We ran HSE06-D3(BJ) on r²SCAN+rVV10 geometries on a bilayer of H-WSTe (S-W-Te from the bottom) on MoSe2 in AbA AcA stacking (stacking written from the bottom layer up, anion sites capitalized, lattice mismatch fully accommodated by strain) (remark: not checked against measurements; sensitive to the layer spacing, which this method didn't relax) and found that its total energy minus that of the AbA BaB stacking sequence is 128.52 meV per unit cell. When a bilayer of WSSe (Se-W-S from the bottom) on MoSSe (S-Mo-Se from the bottom) in AbA AcA stacking (stacking written from the bottom layer up, anion sites capitalized, lattice mismatch fully accommodated by strain) is calculated with DFT-LDA (remark: not checked against measurements), the total energy minus that of the AbA BaB stacking sequence is 71.30 meV per unit cell, the interlayer separation measured between the facing planes of atoms is 3.771 Å and the electrostatic potential step Δφ across the slab (vacuum above minus below) is 37.6 mV.